First-principles data

crystal; symmetry; case; functional; remark; result
W₃ReSSe₇; Pm; Se-site N (N_Se) (site 5 of 7), 7.14% N substitution; r²SCAN+rVV10; -; "density of states within about 0.4 eV of the Fermi level 0.163 states/eV per atom; spin polarisation near the Fermi level 10.60 %; largest spin moment on one atom 0.182 μB"
EuCuSb; P6₃/mmc; neutral Cu on the Sb site (Cu_Sb), 24-site supercell; HSE12; doubtful; density of states within about 0.4 eV of the Fermi level 0.133 states/eV per atom
Sc₄BBi₂; I4/mmm; Bi-site Sb (Sb_Bi), 1/10 substitution; PBEsol; -; density of states within about 0.4 eV of the Fermi level 0.617 states/eV per atom
BaSr₃Pd; I4mm; -; rev-vdW-DF2; -; density of states within about 0.4 eV of the Fermi level 0.758 states/eV per atom
MnFe₆Pt₃Ni₄; P4mm; -; PBEsol; -; "density of states within about 0.4 eV of the Fermi level 0.879 states/eV per atom; spin polarisation near the Fermi level -33.14 %; shear modulus (Hill average) 102.1 GPa; Young's modulus (Hill average) 263.6 GPa; elastic constant C11 396.4 GPa; elastic constant C12 69.57 GPa"
TiAl₆; C2/m; neutral Ti vacancy defect (Vac_Ti), 56-site supercell; HISS; -; density of states within about 0.4 eV of the Fermi level 0.428 states/eV per atom
alpha-Ta2C; P-3m1; Ga substituting for Ta, 16.7% Ga; WC; -; density of states within about 0.4 eV of the Fermi level 0.388 states/eV per atom
Fe₂Pt₂Ni₃; C2/m; -; v2-sregTM; -; "density of states within about 0.4 eV of the Fermi level 0.992 states/eV per atom; spin polarisation near the Fermi level -63.01 %; largest spin moment on one atom 2.818 μB"